DFT-PBEsol gives a neutral Cs vacancy defect in Cs2BiF6 (space group P-3m1) (27-site supercell, all Δμ = 0 relative to the elemental phases) (remark: doubtful: a missing or small moment may come from starting with too little spin, or none) a formation enthalpy of 4.6 eV.

DFT (r2SCAN) predicts that the (010) surface of Zr4Co (space group Ibam) (18.9 Å film) has a work function of 3.5 eV.

HSE12s predicts that a Sr3PtGa3Ge2(10-10) slab (space group P-62m) (18.6 Å thick layer) has a N(E) within ~0.2 eV of E_F of 0.421 states/eV per atom.

DFT-PBEsol gives a MgZrRuRh(1 1 0) slab (space group F-43m) (6.7 Å thick layer) a work function of 4.4 eV.